Cd3Pb2Se4Te [R3m] by GGA-PBEsol => volume 33 Å³/atom
Cd6S2SeTe3 [#8], under biaxial strain of +2% in the (001) plane by r²SCAN => volume 31 Å³/atom
CrFePt6 [P4/mmm] by rMS-RPBEl => magnetic moment 0.9 μB/atom
MgYCu2 [#225] by LDA => formation energy -0.2 eV/atom
Cs2Ag2HfS4 [#21] by G0W0+BSE => refractive index at 589 nm with excitons 2.235
Au2CdSiTe4 [#121] by GGA-PBEsol => elastic constant C44 23.70 GPa, Poisson's ratio (Hill average) 0.364, longitudinal speed of sound in a polycrystal 3.265 km/s, transverse speed of sound in a polycrystal 1.508 km/s, elastic Debye temperature 162.5 K
EuCuSBr [P4/nmm] by r²SCAN+SOC => density of states within about 0.2 eV of the Fermi level 1.348 states/eV per atom, largest spin moment on one atom 6.513 μB, largest orbital moment on one atom, in size 0.198 μB
Al2BN2Sb [P3m1] by BLYP => density of states within about 0.4 eV of the Fermi level 0.116 states/eV per atom
Hf2TiTe6 [#12], under biaxial strain of -1% in the (100) plane by SOGGA => density of states within about 0.2 eV of the Fermi level 0.353 states/eV per atom
CSe2 [P42/mnm] by rVV10 => calculated band gap 1.9 eV
La2Ni2SnSiAs2 [#99], under biaxial strain of -1% in the (001) plane by PBEsol+DMFT => calculated band gap 0.0 eV
Co2NiCu [#11], [100] axis strained uniaxially by -1.5% by r²SCAN => volume 11 Å³/atom
BeCu2GeSe4 [#40] by MACE-MPA-0 (machine-learned potential) => formation energy -0.3 eV/atom
HfZrSnS6 [#148], at the lattice parameters of HfZrSnSe6 by HSE06+D3(BJ) => calculated smallest direct gap 1.558 eV
SrMnO3 [R-3c], no spin by LDA => density of states within about 0.2 eV of the Fermi level 1.192 states/eV per atom
Hf3Ni [#63] by GGA-PBEsol => formation energy -0.2 eV/atom